orthorhombic ZnMnO<sub>2</sub> (Pna2<sub>1</sub>, #33) by r²SCAN+U → maximum spin moment within an atomic sphere 4.03 Bohr magnetons, avg. spin splitting (VBM − 1 eV to VBM) 0.014 eV, avg. spin splitting (CBM to CBM + 1 eV) 0.00 eV, energy of the most stable non-altermagnetic spin configuration with respect to the most stable altermagnetic one 14 meV per magnetic atom